r²SCAN molecular dynamics gives one impact of a neutral 5 eV H atom on rearranged form of amorphous Si3N4 with F and NH (incident along the normal, on a line that passes 1.77 Å from H 0.7 Å above the top and 1.30 Å from N at the top, slab at 0 K) (remark: not checked against measurements; the error in the total energy is over a tenth of the energy lost; one trajectory, not a mean; a learned potential made the glass) a kinetic energy of the scattered H of 4.30 eV and a kinetic energy of reflected hydrogen normalised to its impact energy (E/E0) of 86.1 %.